Simulation summary

PBE0-D3(BJ)//ωB97X-D3(BJ) predicts that the gas-phase dissociation SbCl3(NMe3) → SbCl2(NMe3) + Cl (remark: not checked against measurements) has a BDE at 0 K of 3.48 eV.
r2SCAN on r2SCAN+rVV10 geometries gives one H2O molecule in SnO2 in the amorphous state (at one cell's lowest site, centred 2.3 Å from the nearest atom of the undisturbed glass, closest contact H to O 1.38 Å) (remark: not checked against measurements; a learned potential made the glass; for the intact gas, which may also react with the glass) a solution energy E_sol (gas-phase reference, negative = bound) of -1.03 eV.
RPBE on r2SCAN geometries predicts that the recoil ejection of F from the surface of Mo(110), with half a layer of O in threefold hollows (2×1), then modified (added F: 3.6 per nm²) (kick along the outward normal to the F atom, which has 3 F-Mo bonds to the surface and is outermost, 1.12 nm² cell at 0 K) (remark: the same calculation in r2SCAN missed its lab check on differences between elements' cohesive energies) has a rigid dissociation energy for loss of neutral F (no atoms relaxed) of 4.46 eV.
RPBE gives Pd5/Rh(111) (lowest form found, unreacted with the surface) (remark: the same calculation in r2SCAN+rVV10 missed its lab check; this method wrongly makes the bulk metal magnetic) a ΔE per atom relative to bulk metal of 0.14 eV.